DFT results

When the (010) monoclinic Cd3ZnS3Te surface in Cm (d_slab = 10.3 Å) is calculated with r2SCAN meta-GGA, the ionisation energy is 5.91 eV.
When the (110) surface of Ca5Mg in P4/mmm (11.1 Å film) is calculated with rMS-RPBEl, the computed VBM–CBM gap is 0.00 eV.
When rhombohedral francium rhodium fluoride FrRhF6 in R-3 is calculated with SCAN+rVV10, the largest on-site spin moment is 1.238 Bohr magnetons.
When a neutral Se interstitial in HgZn5SeTe5 in Cm (36-atom cell) is calculated with HISS, the computed largest energy gap near the Fermi level is 2.143 eV and the computed energy gap between occupied and unoccupied states is 2.143 eV.
We ran DFT-LDA on substitutional palladium on the copper site (Pd_Cu) (site 1 of 3) in trigonal Co-Ni-Cu compound Co6NiCu3 in P3m1 (16.7% Pd-doped) and found that its mean density of states in a window of roughly ±0.4 eV centred on EF is 1.095 states/eV per atom, its degree of spin polarisation around EF is -50.17 %, its M_tot per cell is 19.59 Bohr magnetons and its largest on-site spin moment is 1.649 Bohr magnetons.
When monoclinic osmium ruthenium phosphide OsRuP4 in P2/m is calculated with SevenNet-0 (machine-learned potential), the formation energy from the elements is -0.58 eV/atom.
We ran rVV10 on the (100) surface of TiVN in P4/nmm (7.5 Å film) (remark: doubtful: it includes the strain energy of another functional's geometry) and found that its surface energy γ is 2.95 J m⁻².
We ran DFT-LDA on substitutional lead on the tin site (Pb_Sn) in trigonal titanium tin tantalum selenide TiSnTaSe6 in P3m1 (sublattice concentration 1/4) and found that its mean density of states in a window of roughly ±0.4 eV centred on EF is 0.419 states/eV per atom.
We ran r2SCAN meta-GGA on monoclinic tantalum niobium molybdenum phosphide TaNbMoP3 in Cm and found that its lattice constant a is 8.685 Å, its unit cell dimension b is 3.296 Å and its c-axis lattice parameter is 6.587 Å.
We ran PBEsol+DMFT on a neutral vacancy on the vanadium sublattice (v_V) in trigonal VSnS3Te in P3m1 (24-atom host supercell) and found that its maximum PM-phase persistent d-shell moment is 0.859 Bohr magnetons and its largest unscreened (instantaneous) d-shell local moment is 1.938 Bohr magnetons.
We ran HSE06 hybrid DFT on TiTaC2 in I41/amd and found that its mean density of states in a window of roughly ±0.4 eV centred on EF is 0.219 states/eV per atom.
We ran r2SCAN meta-GGA on the (110) surface of Y5AsSb4 in I4/mmm (12.1 Å film) and found that its surface energy γ is 0.59 J m⁻².
We ran r2SCAN meta-GGA on substitutional chlorine on the tellurium site (Cl_Te) (site 3 of 8) in monoclinic ordered Mg0.125Cd0.875Te in Cm (sublattice concentration 1/24) and found that its ΔE_sub is 0.52 eV.
When the (110) tetragonal Mg-Y-Sc compound MgY2Sc surface in P4/mmm (d_slab = 9.9 Å) is calculated with r2SCAN meta-GGA, the mean nearest-neighbour distance is 3.200 Å, the slab thickness between the outermost nuclei is 7.583 Å and the min. internuclear distance is 3.160 Å.
We ran TPSS on cubic U-V compound UV2 in Fd-3m (remark: doubtful: the average over energy may be far from the value at the Fermi level itself, and can even change the other way) and found that its mean density of states in a window of roughly ±0.4 eV centred on EF is 1.762 states/eV per atom.
When a neutral vacancy on the cadmium sublattice (V_Cd) (site 3 of 3) in monoclinic Cd3Ga2GeO8 in Cm (28-atom host supercell) is calculated with TASK, the computed energy gap between occupied and unoccupied states is 0.000 eV.
When orthorhombic CdZnHg2STe3 in Amm2 is calculated with DFT-LDA, the cell volume per atom is 29.7 A^3/atom.
When the (010) monoclinic Cu2SiS3 surface (d_slab = 5.5 Å) is calculated with r2SCAN meta-GGA, the WF is 5.54 eV.
We ran HSE06+D3(BJ) on TaMo2S6 in Cm and found that its mean density of states in a window of roughly ±0.2 eV centred on EF is 0.201 states/eV per atom.
We ran DFT-LDA on the (110) orthorhombic In3P2Sb surface in Cmc2_1 (d_slab = 4.2 Å) (remark: doubtful: it includes the strain energy of another functional's geometry) and found that its surface energy γ is 0.50 J m⁻².
We ran TASK on the (100) monoclinic Ag-Sn compound Ag8Sn3 surface in C2/m (d_slab = 13.6 Å) and found that its mean density of states in a window of roughly ±0.2 eV centred on EF is 0.266 states/eV per atom.
When substitutional tungsten on the zirconium site (W_Zr) (site 1 of 4) in trigonal hafnium zirconium molybdenum nitride HfZr4MoN6 in P3m1 (sublattice concentration 1/16) is calculated with DFT (PBEsol), the mean density of states in a window of roughly ±0.4 eV centred on EF is 0.353 states/eV per atom.
We ran r²SCAN+D3(BJ) on monoclinic ordered SbSe1.5S0.5 in Cm (remark: doubtful) and found that its electron effective mass m* is 0.34 m_0.
When a (10-10)-cut slab of La-Pd-Al compound La2PdAl6 (≈10-Å-thick layer with the outermost Al substituted by Ga, indices in the ordered crystal's lattice basis) is calculated with MS0, the mean density of states in a window of roughly ±0.2 eV centred on EF is 0.408 states/eV per atom.